DFT results

BaCl2O4 in No. 12 | HSE06, on the structure from r2SCAN | electronic permittivity in HSE06: 2.81
PbBaCl4 in No. 26 | at 0 K, r2SCAN | largest clamped Pockels coefficient r: 14.34 pm/V | clamped n³r in the best direction: 100.2 pm/V | largest clamped n³r over the permittivity along the field: 6.42 pm/V
PdBr4 in No. 13 | r2SCAN meta-GGA | field gradient Vzz at Br: 64.89 10²¹ V/m² | asymmetry η of the gradient at Br: 0.10 | quadrupole resonance frequency of ⁷⁹Br: 242.6 MHz | quadrupole coupling of ⁷⁹Br: 484.3 MHz
Cs2AgGaF6 in Fm-3m | r2SCAN, of the electrons alone, at long wavelengths | refractive index: 1.590 | birefringence: 0.000
NiLaN in No. 131 | r2SCAN+rVV10 | calculated band gap: 0.0 eV
CuSbTe2 in No. 186 | r2SCAN with spin-orbit coupling | spin splitting at the valence edge in r2SCAN: 108 meV | Rashba coefficient of the valence edge in r2SCAN: 1.85 eV Å | share of the valence edge's spins on one axis in r2SCAN: 50 % | overall share of the valence edge's spins on one axis in r2SCAN: 50 % | spin splitting at the conduction edge in r2SCAN: 136 meV
Ru2SrP2 in No. 139 | r2SCAN meta-GGA | net magnetic moment: 0.0 μB per atom
RbAlMo2O8 in P-3m1 | HSE06 hybrid DFT | calculated least direct gap: 5.60 eV | density: 3.47 g/cm³ | energy above competing phases: -25 meV/atom
TiReTc2 in Fm-3m | a learned potential, on a structure that the potential relaxed and DFT didn't | volume by a learned potential, on a structure that it relaxed and DFT didn't: 14.55 Å³ per atom | formation energy by a learned potential, on a structure that it relaxed and DFT didn't: -0.263 eV per atom | energy above rivals by a learned potential, on a structure that it relaxed and DFT didn't: 30 meV per atom
ZrSeS in No. 11 | a calculation of masses (PBEsol's bands fitted to HSE06's, without spin-orbit coupling) | complexity factor of the electrons in HSE06: 3.1 | density-of-states mass of the electrons in HSE06: 1.54 mₑ | electron mass in HSE06, in the lightest direction: 0.49 mₑ | electron mass in HSE06, in the heaviest direction: 2.09 mₑ | least vertical distance from the electrons' band to the next, near its edge, in HSE06: 0.00 eV | assured complexity factor of the electrons in HSE06: 2.5
Be2CaAs2 in No. 164 | an independent-particle absorption spectrum (r2SCAN+rVV10, shifted to HSE06's gap) (remark: by direct transitions alone, 1.21 eV above the indirect gap) | photon energy at which absorption reaches 1 per μm: 2.46 eV
beta-Mg3As2 in No. 164 | HSE06 hybrid DFT | formation energy: -0.7 eV per atom [measured: Mg3As2 (phase not stated): formation enthalpy = -371.5 kJ/mol, or -0.7701 eV/atom (298 K)]
TeOF2 in No. 19 | r2SCAN+rVV10 | frequency of the strongest Raman line: 691 cm⁻¹ | scattering efficiency of the strongest Raman line above 50 cm⁻¹: 227.5 10⁻⁹ per cm and steradian | scattering efficiency of all the Raman lines above 50 cm⁻¹, longitudinal ones aside: 1181.9 10⁻⁹ per cm and steradian | share of the strongest Raman line in the area of all above 50 cm⁻¹, longitudinal ones aside: 19 % | highest vibration at Γ, without the longitudinal shift: 843 cm⁻¹
quartz-type GaAsO4 | HSE06 hybrid DFT | formation energy: -1.6 eV per atom [measured: formation enthalpy = -240.6 kcal/mol (298 K)]
Au3K2 in No. 71 | r2SCAN meta-GGA | density: 8.22 g/cm³ | energy above competing phases: -47 meV/atom | cohesive energy: 2.76 eV/atom | states at Fermi level: 0.21 per eV per atom
RuZn3 in Pm-3m | anisotropic Eliashberg theory in PBEsol | superconducting temperature by anisotropic Eliashberg theory: 0.6 K
NbGaPb2O6 in No. 146 | HSE06 hybrid DFT | calculated least direct gap: 4.00 eV | calculated band gap with spin-orbit coupling: 3.54 eV
YSnAs2 in P4/mmm | r2SCAN+rVV10 | formation energy: -0.9 eV per atom
TeCl2F2 in No. 15 | r2SCAN+D4 | net magnetic moment: 0.0 μB per atom
KAgSe in P4/nmm | r2SCAN+rVV10 | static dielectric constant: 12
PbGeTeO6 in No. 149 | r2SCAN+rVV10 | density: 6.85 g/cm³ | energy above competing phases: -16 meV/atom | cohesive energy: 4.47 eV/atom
CdMg2P2 in No. 164 | r2SCAN meta-GGA | density: 3.66 g/cm³ | cohesive energy: 2.77 eV/atom
layered NbLiO2 | HSE06 hybrid DFT | calculated least direct gap: 2.41 eV
tetragonal BaO2 in No. 139 | an optimally tuned hybrid (PBE-based) | tuned share of exact exchange at short range: 34.4 % | spread of the Wannier function that it's tuned on: 1.78 Å²
ZnAcAsO in No. 129 | HSE06 hybrid DFT | calculated band gap: 1.1 eV
NbAlO3 in No. 187, temperature: 300, grain: 20 | r2SCAN meta-GGA | share of the heat-carrying phonons' scattering that is by four-phonon collisions at 300 K by the Boltzmann equation in r2SCAN: 4 % | free path beyond which half of the heat is carried at 300 K by the Boltzmann equation in r2SCAN: 61.6 nm
HfNaSe2 in No. 194 | r2SCAN+rVV10 | density: 6.89 g/cm³ | cohesive energy: 4.76 eV/atom | states at Fermi level: 0.208 per eV per atom
MgZn3O4 in Pmn21 | r2SCAN+rVV10 | formation energy: -2.0 eV per atom
SrCu5P3 in Cmcm | a learned potential, at 300 K with vibrations, on a structure that the potential relaxed and DFT didn't | volume at 300 K with vibrations by a learned potential: 15.34 Å³ per atom
GeF3 in P21 | DD-r2SCANH with spin-orbit coupling | excess of the least direct gap over the band gap by DD-r2SCANH: 0.00 eV
SrTeI in No. 14 | r2SCAN+rVV10 | density-of-states mass of the electrons: 1.47 mₑ | electron mass in the lightest direction: 0.36 mₑ | electron mass in the heaviest direction: 3.57 mₑ | electrons' distance to the next band at their edge: 0.15 eV | density-of-states mass of the holes: 1.60 mₑ | hole mass in the lightest direction: 0.08 mₑ
WRuP in Pnma | r2SCAN meta-GGA | volume: 13 Å³ per atom